DFT results

With PBEsol+D3, we obtain for HgZn5Cd2S2Te6 in Amm2 (remark: doubtful: it includes the strain energy of another functional's geometry) a ΔE_mix vs. Pmm2 CdHg3STe3 and Pmm2 CdZn3STe3 of -1.017 meV/atom.